bixbyite diindium trioxide (space group Ia-3), Se_{O}, charge +2, atom: O with 1 Se at 1.84 Å and 2 In at 2.26 Å, 1.8 Å from the defect by HSE06 ΔSCF on r²SCAN geometries (remark: such values missed their lab check) → core-level O 1s binding-energy shift (relative to the perfect crystal) 2.26 eV